Simulation summary

When Pt₅Zn₂Al (Pbam) is calculated with r²SCAN+SOC, the theoretical energy band gap is 0.0 eV.
We ran PBEsol on a neutral interstitial hydrogen atom (Hᵢ) in HfSnO₄ (P4̄2₁m) (24 atoms/cell) and found that its theoretical widest DOS gap near the Fermi level E_F is 2.597 eV and its theoretical occupied-unoccupied gap is 0.000 eV.
When a bismuth substitutional on tin (Bi_Sn) in RuAgSn₄ (Fmmm) (site fraction 1/16) is calculated with rMS-RPBEl, the density of states within about 0.4 eV of the Fermi energy is 0.355 states/eV per atom.
We ran r2SCAN on MgBeSn2As4 (I-4) and found that its formation enthalpy is -0.3 eV atom⁻¹.
We ran PBEsol on AuNbS3 (Cmcm) and found that its density of states within about 0.4 eV of the Fermi energy is 0.094 states/eV per atom.
We ran PBEsol on N substituting for O (next to 2 Nb) in K3Nb2BiO9 (P-3m1) (1 in 18) and found that its M_tot per cell is 1 μ_B and its largest single-site spin moment (m_max) is 0.478 μ_B.
When the (100) CoGe₂ surface (C2/m) (3.6 Å thick film) is calculated with LDA (remark: doubtful), the density of states within about 0.2 eV of the Fermi energy is 0.713 states/eV per atom.
We ran r2SCAN on a copper substitutional on ruthenium (Cu_Ru) in Sc₃Ru₃BP₂ (P6̄2m) (with 11.1% copper) and found that its density of states within about 0.4 eV of the Fermi energy is 0.329 states/eV per atom.
When a bismuth substitutional on germanium (Bi_Ge) (next to 6 Hf and 3 Pd) in HfPdGe (P31m) (site fraction 1/9) is calculated with PET-OMAD-S (machine-learned potential), the energy of substitution is 2.1 eV.
When a neutral Se vacancy (site 3 of 3) in HfZrSSe3 (P2/m) (24-atom cell) is calculated with r²SCAN+D3(BJ) (remark: doubtful: the moment doesn't fit the electron count, so bands are partly filled on this k-mesh), the M_tot per cell is 1.643 μ_B and the largest single-site spin moment (m_max) is 0.268 μ_B.
When a bismuth substitutional on zinc (Bi_Zn) in ilmenite-type ZnTiO₃ (R3̄) (site fraction 1/8) is calculated with PBEsol, the M_tot per cell is 1 μ_B and the largest single-site spin moment (m_max) is 0.158 μ_B.
We ran r²SCAN+SOC on a phosphorus substitutional on tellurium (P_Te) (site 1 of 2) in Sc₄AsTe₃ (I4/mmm) (site fraction 1/12) (remark: doubtful: it includes the strain energy of another functional's geometry) and found that its energy of substitution is -0.7 eV.